We ran HSE on Cd<sub>3</sub>Be<sub>2</sub>STe<sub>4</sub> (Cm, #8) (remark: doubtful: the result may have an error that comes from the set-up or the analysis) and found that its mean distance from the Be site to its first shell of neighbours is 2.402 Å.